V4AuC2Sb [P-6m2]
functional: r2SCAN
net spin moment (with spin-orbit coupling): 0.73 μB per formula unit

ZnAg₅Ca₂ [#63]
functional: r2SCAN
mean Bader charge (Ca): 1.42 e
mean Bader charge (Ag): -0.49 e
mean Bader charge (Zn): -0.38 e